Calculated properties

Compound, Space group, System, Method, E_vac − E_VBM [eV]
trigonal BeS₃Zn₂, P3m1, "(112̄0) face, slab thickness = 7.3 Å", GGA-PBEsol, 6.22
BN, Fmm2, "sheet, 3 layers", rev-vdW-DF2, 5.88